Calculated properties

orthorhombic Li₂Te·2H₂O (Cmmm), (010) surface plane by r²SCAN+rVV10 => surface energy per unit area 0.39 J/m²
tetragonal BaW₄N₅ (P4/mmm), (112) surface plane by r²SCAN+rVV10 => surface energy per unit area 1.78 J/m²
tetragonal SnGe₂O₆ (P4₂/mnm), (101) surface plane by r²SCAN => surface energy per unit area 0.96 J/m²
Sr2MgCdAs2Te (R3m), (01-12) surface by r²SCAN+rVV10 => surface energy per unit area 0.77 J/m²
YPt2Cu7Au3 (Imm2), (011) surface, another cut by r²SCAN => surface energy per unit area 1.35 J/m²
CaGd2Al4SiO12 (I41/acd), (100) surface by r²SCAN => surface energy per unit area 1.66 J/m²
ScCuSb (P63mc), (11-21) surface by PBEsol => surface energy per unit area 1.25 J/m²
orthorhombic MgZnSe₂ (Pna2₁), (100) surface plane by r²SCAN+rVV10 => surface energy per unit area 0.54 J/m²
hexagonal YNi₂Zn₃ (P6/mmm), (10-10) surface plane, without spin polarization by r²SCAN => surface energy per unit area 1.48 J/m²
VTc2Sb (Fm-3m), (221) surface by r²SCAN+rVV10 => surface energy per unit area 2.54 J/m²
orthorhombic CaY₃CuAu₃Si₄ (Cmcm), (001) surface plane by r²SCAN => surface energy per unit area 1.42 J/m²
ZrW2B3 (Cmcm), (010) surface by r²SCAN => surface energy per unit area 2.97 J/m²
orthorhombic Sc₃WRe₅ (Imma), (100) surface plane by r²SCAN => surface energy per unit area 2.88 J/m²
rhombohedral ScAl₇O₁₂ (R3c), (01-12) surface plane by r²SCAN => surface energy per unit area 1.96 J/m²
cubic Ni₁₃Si₃ (Im-3m), (110) surface plane by r²SCAN => surface energy per unit area 2.39 J/m²
triclinic Hf₂Ta₄Rh₇Sb₆As (P1), (100) surface plane by r²SCAN (remark: may be polar) => surface energy per unit area 1.65 J/m²
cubic CuNi₂O₄ (Fd-3m), (311) surface plane by r²SCAN => surface energy per unit area 1.25 J/m²
hexagonal Cu₆GaGe (P-6m2), (10-10) surface plane by r²SCAN => surface energy per unit area 1.13 J/m²
rhombohedral KNdTeSe (R3m), (10-14) surface plane by r²SCAN+rVV10 => surface energy per unit area 0.43 J/m²
hexagonal PmAl₃ (P6₃/mmc), (10-11) surface plane by r²SCAN => surface energy per unit area 1.35 J/m²
cubic BaPtSi (P2₁3), (100) surface plane by PBEsol => surface energy per unit area 1.12 J/m²
TeSe4 (Cc), (110) surface by r²SCAN+rVV10 => surface energy per unit area 0.19 J/m²
Rh2PdGa4 (P4/mmm), (101) surface by r²SCAN+rVV10 => surface energy per unit area 1.36 J/m²
orthorhombic VNiB (Cmcm), (150) surface plane, without spin polarization by r²SCAN => surface energy per unit area 3.15 J/m²
ZrAl2Ge (I4/mmm), (116) surface by r²SCAN => surface energy per unit area 0.96 J/m²
hexagonal CaAl₃ (P6₃/mmc), (30-31) surface plane by r²SCAN+rVV10 => surface energy per unit area 1.07 J/m²
orthorhombic NaFePt₂ (Pnma), (011) surface plane by r²SCAN => surface energy per unit area 1.01 J/m²
ZnGaSnSb3 (Imm2), (013) surface by r²SCAN+rVV10 => surface energy per unit area 0.62 J/m²
hexagonal HfMoC₂ (P6₃/mmc), (10-13) surface plane by r²SCAN => surface energy per unit area 2.81 J/m²
hexagonal Sc₂TaCO₂ (P6₃/mmc), (10-14) surface plane by r²SCAN (remark: perhaps lowered by a distortion) => surface energy per unit area 0.97 J/m²
orthorhombic CuZnBeGaS₄ (P222₁), (120) surface plane, alternative termination by r²SCAN+rVV10 => surface energy per unit area 0.75 J/m²
orthorhombic hafnium zirconate (HfZrO₄) (Pban), (100) surface plane by r²SCAN => surface energy per unit area 1.43 J/m²